Calculated properties

Calculations on Ag₂Te₃ in C2 (gap: HSE06, wavelength: 2000, thickness: 500) with r2SCAN+rVV10 with independent particles and HSE06's gap, at long wavelengths yield a static refractive index in the independent-particle approximation of 4.23 and an independent-particle birefringence Δn in the long-wavelength limit of 1.802.
Calculations on delafossite CuGaO2 in R-3m (gap: HSE06, wavelength: 290, thickness: 500) with r2SCAN+rVV10 with independent particles and HSE06's gap, at long wavelengths yield a static refractive index in the independent-particle approximation of 2.14 and an independent-particle birefringence Δn in the long-wavelength limit of 0.231.
Calculations on NaNb₂O₄Br₃ in Cmm2 (gap: HSE06, wavelength: 589, thickness: 500) with r2SCAN+rVV10 with independent particles and HSE06's gap, at long wavelengths yield a static refractive index in the independent-particle approximation of 2.07 and an independent-particle birefringence Δn in the long-wavelength limit of 0.302.
Calculations on Zn₄P₂Se in I4̄m2 (gap: HSE06, wavelength: 589, thickness: 500) with r2SCAN with independent particles and HSE06's gap, at long wavelengths yield a static refractive index in the independent-particle approximation of 3.06 and an independent-particle birefringence Δn in the long-wavelength limit of 0.052.
With r2SCAN with independent particles and HSE06's gap, at long wavelengths, we obtain for AlSnSbO₆ in P312 (gap: HSE06, wavelength: 589, thickness: 500) a static refractive index in the independent-particle approximation of 1.91 and an independent-particle birefringence Δn in the long-wavelength limit of 0.054.
Calculations on LiYSe₂ in Cm (gap: HSE06, wavelength: 589, thickness: 500) with r2SCAN with independent particles and HSE06's gap, at long wavelengths yield a static refractive index in the independent-particle approximation of 2.46 and an independent-particle birefringence Δn in the long-wavelength limit of 0.068.
With r2SCAN with independent particles and G0W0's gap, at long wavelengths, we obtain for NaAgS in P4/nmm (gap: G0W0, wavelength: 589, thickness: 500) a static refractive index in the independent-particle approximation of 2.37 and an independent-particle birefringence Δn in the long-wavelength limit of 0.038.
With r2SCAN with independent particles and G0W0's gap, at long wavelengths, we obtain for Ge₂TeSe in R3̄m (gap: G0W0, wavelength: 1064, thickness: 500) a static refractive index in the independent-particle approximation of 4.41 and an independent-particle birefringence Δn in the long-wavelength limit of 1.049.
With r2SCAN+rVV10 with independent particles and HSE06's gap, at long wavelengths, we obtain for CsInTe₂ in I4/mcm (gap: HSE06, wavelength: 589, thickness: 500) a static refractive index in the independent-particle approximation of 2.50 and an independent-particle birefringence Δn in the long-wavelength limit of 0.244.
With r2SCAN with independent particles and HSE06's gap, at long wavelengths, we obtain for BaSn₂Te₂S in Pm (gap: HSE06, wavelength: 589, thickness: 500) a static refractive index in the independent-particle approximation of 4.35 and an independent-particle birefringence Δn in the long-wavelength limit of 1.289.
With r2SCAN+rVV10 with independent particles and r2SCAN+rVV10's gap, at long wavelengths, we obtain for RbHgScSe₃ in Cmcm (gap: own, wavelength: 2000, thickness: 500) a static refractive index in the independent-particle approximation of 2.70 and an independent-particle birefringence Δn in the long-wavelength limit of 0.395.
With r2SCAN+rVV10 with independent particles and G0W0's gap, at long wavelengths, we obtain for Cs2ScInBr6 in Fm-3m (gap: G0W0, wavelength: 589, thickness: 500) a static refractive index in the independent-particle approximation of 1.84 and an independent-particle birefringence Δn in the long-wavelength limit of 0.000.
With r2SCAN with independent particles and HSE06's gap, at long wavelengths, we obtain for LiBiSe₂ in R3̄m (gap: HSE06, wavelength: 589, thickness: 500) a static refractive index in the independent-particle approximation of 3.38 and an independent-particle birefringence Δn in the long-wavelength limit of 0.119.
With r2SCAN+rVV10 with independent particles and HSE06's gap, at long wavelengths, we obtain for ZnSe₆ in C2 (gap: HSE06, wavelength: 589, thickness: 500) a static refractive index in the independent-particle approximation of 3.30 and an independent-particle birefringence Δn in the long-wavelength limit of 0.830.
Calculations on Ba₃SrTa₂O₉ in P6₃/m (gap: G0W0, wavelength: 233, thickness: 500) with r2SCAN+rVV10 with independent particles and G0W0's gap, at long wavelengths yield a static refractive index in the independent-particle approximation of 1.89 and an independent-particle birefringence Δn in the long-wavelength limit of 0.059.
Calculations on Sr₄SnTe₅ in Imm2 (gap: HSE06, wavelength: 589, thickness: 500) with r2SCAN with independent particles and HSE06's gap, at long wavelengths yield a static refractive index in the independent-particle approximation of 2.78 and an independent-particle birefringence Δn in the long-wavelength limit of 0.283.